Computed values

We ran r²SCAN on Pb substituting for Al in Ti2AlN [P63/mmc] (1 in 8) (remark: doubtful: it includes the strain energy of another functional's geometry) and found that its ΔE_sub is 1.10 eV.